Simulation summary

[HSE06+D3] CoGaTaS5 (space group P3m1) (remark: the magnetic order is undecided): net magnetization = 0.1 μB per atom
[r2SCAN+U+rVV10] α-FeF3: net magnetization = 0.0 μB per atom
[DFT (r2SCAN)] tetragonal Sr2B (space group No. 139) (remark: the magnetic order is undecided): net magnetization = 0.0 μB per atom
[r2SCAN0] monoclinic B2O3 (space group No. 9): net magnetization = 0.0 μB per atom
[DFT (r2SCAN)] tetragonal ordered Sc0.75In0.25N (space group No. 129): net magnetization = 0.0 μB per atom
[SCAN] cubic Mn3AlB (space group No. 221): net magnetization = 1.9 μB per atom
[DFT (r2SCAN)] hexagonal Hf3O5 (space group No. 194): net magnetization = 0.0 μB per atom
[rev-vdW-DF2] Ra2Sb2Te3 (space group R-3m): net magnetization = 0.0 μB per atom